| crystal | symmetry | system | functional | remark | result |
|---|---|---|---|---|---|
| amorphous In-Ga-Zn oxide (In:Ga:Zn = 3:2:1) | - | O atom (bonded to 2 In and 2 Ga; 3.40 Å from the defect) at interstitial H (charge +1; as a hydroxyl; nearest metals Ga at 2.5 Å, In at 2.6 Å, In at 2.8 Å, In at 3.1 Å and In at 3.3 Å) | LAK on r²SCAN geometries | such values missed their lab check; a learned potential made the glass | ¹⁷O quadrupolar coupling constant C_Q -2.17 MHz |
| reaction 5/2 Zr(N(CH3)2)4(g) + 2 AlCl3(g) → ZrAl2(s) + 3/2 ZrCl4(g) + 10 CH3NCH2(g) + 5 H2(g) | - | - | rev-vdW-DF2 | this method missed its lab check, putting depositions too far uphill | electronic contribution to the reaction energy 12.51 eV; Gibbs free energy of reaction at 200 °C and 1 bar partial pressure of each gas 2.96 eV; Gibbs free energy of reaction at 300 °C and 1 bar partial pressure of each gas 1.30 eV; Gibbs free energy of reaction at 400 °C and 1 bar partial pressure of each gas -0.36 eV |
| wurtzite aluminum nitride | P6₃mc | (Hᵢ–Hf_Al) defect complex, lowest-energy configuration for each charge state | DFT-HSE06 | not checked against measurements | (0/-1) charge transition level above the VBM at -1.5% hydrostatic volume change 5.472 eV; (0/-1) charge transition level above the VBM at +1.5% hydrostatic volume change 5.381 eV; ε(0/-1) − E_VBM at -2% biaxial (001) strain 5.572 eV; thermodynamic transition level (0/-1) relative to the valence band maximum, uniaxial stress along [100] giving -1% strain, energetically preferred orientation 5.475 eV; thermodynamic transition level (0/-1) relative to the valence band maximum, uniaxial stress along [100] giving +1% strain, energetically preferred orientation 5.397 eV |
| Ge–Si bond oxidation by aqueous H₂O₂/HCl in the GeH₂(SiH₃)-SiH₃ cluster model of SiGe | - | one-step oxidation by 1 molar preassociated etchant with 3 added explicit waters | ωB97M-V/SMD//B3LYP-D4 | this method missed its lab check; ωB97M-V's barriers for Ge and SiGe are far above those from measured etch rates | log10 k (Eyring, per bond, k in s⁻¹, 25 °C, 1 M preassociated etchant) -10.3 |
| α-quartz germania | P3₁21 | (Si_Ge–F_O) defect complex, charge +1, C1 symmetry, local vibrational mode: the 3rd highest of 9 | DFT-r2SCAN | its lab check passed, but had no case like this; may lie within the host's longitudinal optical band | isotopic shift Δν in the harmonic approximation (³⁰Si relative to ²⁸Si at the Si atom of the defect) -3.8 1/cm |
| pristine (111) facet of Ag | - | ordered monolayer of the phosphonic acid C12H11O3P (R-PO(OH)2 → RPO3H* + ½ H2, R = biphenyl-4-yl), 3.97 molecules/nm², 2 per cell | rev-vdW-DF2 | not checked against measurements | monolayer formation energy per molecule from the uncoated substrate and the vapor (negative values favorable) -1.72 eV; monolayer formation energy per unit area from the uncoated surface and the gas (negative if favourable) -6.8 eV/nm²; φ (uncoated substrate) 4.80 eV |
| amorphous As2Se3 | - | reaction As-As + H2 → As-H + H-As of one molecule with one As-As bond, at one 2.54 Å bond picked for a low transition state, with the attacked As bonded to 2 Se and 1 As, and the leaving As to 2 Se and 1 As at angles of 84° and 99° to the bond | transition-state theory on r²SCAN+rVV10 | not checked against measurements; a learned potential made the glass; other bonds change too; may be several orders of magnitude too high; rough, as the saddle's unstable mode wasn't resolved; the gap nearly closes, so one determinant may be unreliable; no tunnelling or back reaction | log₁₀ k (k in s⁻¹, from the reactant complex, 25 °C) -20.0; log10 per-bond rate (s⁻¹, equilibrated with 1 bar of gas, 25 °C) -25.1 |
| IrO2 | P42/mnm | Ga on O's site | RPBE on r²SCAN geometries | not checked against measurements | heat of solution of gallium (references: bulk Ga, O₂) 3.77 eV |